* double perovskite Ca2CoO6Re: r²SCAN+U bulk modulus B_0 152 GPa
* langasite-type Ga3O14Si2Sr3Ta (20-21) surface: DFT (r2SCAN) surface energy γ 1.23 J/m²
* Ti2Si [I4/mcm]: DFT (PBEsol) E_f -0.73 eV atom⁻¹
* Pt12Si5 [I4/m]: DFT (r2SCAN) calculated density 16.42 g/cm^3, decomposition energy (negative if stable) 122 meV/atom, cohesive energy E_c 5.96 eV atom⁻¹, DOS(E_F) 0.35 per eV per atom [measured: density 16.11 g/cm³ (β, Ni12P5 type)]
* rock-salt ScSe [Fm-3m], spin-orbit: if heavy: anisotropic Eliashberg theory in r²SCAN anisotropic Eliashberg Tc with the r2SCAN functional (incl. SOC correction, if any) 10.8 K
* GaAl2N3 [Cm]: derived from AMSET without the carriers' screening of phonons (r²SCAN's bands fitted to HSE06's, with spin-orbit coupling), and from the phonons' Boltzmann equation (r²SCAN) p-type zT_max at 600 K with κ_lat extrapolated from 300 K 0.0091
* Ti3GeO8 [Cmmm]: DD-r²SCANH with spin-orbit coupling E_g^dir − E_g (DD-r2SCANH) 0.00 eV
* Co4CuInSe8 [F-43m]: DFT (r2SCAN) atomic volume 19.0 A^3/atom
* B2CoW2 [Immm]: Eliashberg theory (on r²SCAN's linear response, with PBEsol's spin-orbit correction) linear specific heat coefficient γ_el (r2SCAN, incl. any SOC correction) 8.19 mJ/(mol K²), anisotropic Eliashberg Tc with the r2SCAN functional (incl. SOC correction, if any) 0.3 K, electron-phonon coupling strength from r²SCAN with any correction for spin-orbit interaction 0.34, isotropic Eliashberg T_c (r2SCAN, SOC-corrected where applicable) 0.1 K, r2SCAN London penetration depth λ_L in the clean limit, including any SOC correction 55 nm, ξ_0 (clean limit, r2SCAN + any SOC correction) 2957 nm
* CuMnO4V [Cmcm], start: r²SCAN: DFT (r²SCAN) starting DFT (r2SCAN) gap for G0W0 1.24 eV
* Rb3S3Zr [C2/m]: r²SCAN+rVV10 atomic volume 33.2 A^3/atom
* InN2Zr4 [P6_3/mmc]: DFT (r2SCAN) calculated density 7.05 g/cm^3, decomposition energy (negative if stable) 36 meV/atom, cohesive energy E_c 6.23 eV atom⁻¹, DOS(E_F) 0.68 per eV per atom